Calculated properties

Task: estimate the PBEsol ΔSCF on r2SCAN geometries result for an O atom (bonded to 2 Si at 1.61 Å with an angle of 144°; 5.1 Å into the amorphous SiO2 from the electrode's outer plane) in a stack of pair of Pt(111) electrodes separated by amorphous SiO₂ (remark: atoms' shifts narrowly missed their lab check; one small model of the interface; the stack has a lower, rebuilt form; the shift's zero is unsure by a few tenths of an eV).
Answer: ΔEB(O 1s) relative to the a-SiO₂ average taken 3–5.5 Å from the metal electrode 0.16 eV, initial-state term of ΔEB(O 1s) relative to the mean EB at 3–5.5 Å from the metal in the a-SiO₂ -0.04 eV and electronic relaxation contribution to the O 1s BE shift vs. the average over oxygen atoms 3 to 5.5 Å from the metal in amorphous SiO₂ 0.20 eV

Q: What does transition-state theory on optB88-vdW//r2SCAN+rVV10 (no better than guessing on published processes) give for the initial uptake of MoOCl4 after the inhibitor bis(dimethylamino)dimethylsilane (100 Pa; a full layer wherever it stays) on clean Mo(110) vs. amorphous SiO₂ with 4.1 OH/nm² (precursor at 10 Pa) (remark: r2SCAN+rVV10 missed its lab check on sticking probabilities; first steps on ideal surfaces, not a film's selectivity; one patch of a glass that a learned potential made; the slab has a lower form; this approach missed its lab check on selectivity; uptake on Mo(110) is rough)?
A: The log10[uptake rate on Mo(110) / uptake rate on SiO₂] at 250 °C is 7.9.